DFT results

When an atomically thin sheet of 2H-WSSe (2L) is calculated with DFT-PBE, the electron effective mass m* is 0.32 mₑ. We ran DFT-PBE on ZnSnO3 (C2/m) (remark: without LO-TO splitting) and found that its maximum zone-center phonon frequency (no LO-TO splitting) is 658 cm^-1. We ran DFT-PBE on the (10-10) rhombohedral TaCu surface (R-3m) (4.0 Å thick) and found that its mean nearest-neighbor separation is 2.591 Å, its film thickness (nucleus to nucleus) is 2.812 Å and its closest atom–atom distance is 2.549 Å. We ran WC on Ta incorporated on the W sublattice in tetragonal WGe$_2$ (I4/mmm) (Ta doping level: 20%) and found that its density of electronic states g(E) within roughly 0.4 eV on either side of the Fermi level is 0.329 states/eV per atom. Experimentally, Zn0.6Mg0.4O (alloy, wurtzite, P63mc) has an optical gap of 4.35 eV (film, 298 K, approximate, excitonic absorption edge, barrier layers, optical transmittance). We ran DFT-PBE on La substituting for Mg in Mg2Zn3O5 (R-3m) (1 in 8) and found that its computed widest gap in the density of states around E$_F$ is 1.484 eV and its computed E$_{LUMO}$ − E$_{HOMO}$ is 0.000 eV. When an atomically thin sheet of monoclinic Sb$_4$S$_3$Se$_3$ (P2/m) (1 layer thick) is calculated with r2SCAN+D3(BJ), the ionization energy is 5.64 eV. We ran DFT (LDA) on monoclinic SnPb$_2$Si$_3$Ge$_6$ (Cm) and found that its E$_f$ is 0.14 eV/atom. Measurements on SnO (P4/nmm) find an electron affinity of 3.8 eV (printed film about 4 nm thick, UPS). When an atomically thin sheet of orthorhombic SnO (Pmn2$_1$) (4L) is calculated with DFT (LDA), the conduction band minimum below the vacuum level is 3.76 eV.